DFT results

[PET-OMat-S (machine-learned potential)] AlGaInP3 [P3m1], (10-10) in-plane biaxial strain of -1%: strain energy Es = 2.070 meV per atom, mean in-plane normal stress in the tension-positive convention = -1.476 GPa
[PBE] Fe2Pd3CuC [Fd-3m]: a-axis lattice constant = 11.27 Å